First-principles data

When a (010) slab of LaPd$_8$In$_2$ [P$\bar{1}$] (18.5 Å film) is calculated with N12, the work function φ is 4.24 eV.

We ran DFT (r2SCAN) on a (010) slab of SrAu$_2$Sn$_2$ [P2$_1$/m] (9.2 Å film) and found that its work function φ is 3.92 eV.

When the (001) surface of Ba2TaO4 [I4/mmm] (19.9 Å film) is calculated with hybrid DFT (HSE06) (remark: doubtful), the work function φ is 2.62 eV.

We ran DFT (r2SCAN) on a (100) slab of Ti$_2$TaNi$_2$Al$_5$ [P4/mbm] (8.6 Å film) and found that its work function φ is 4.06 eV.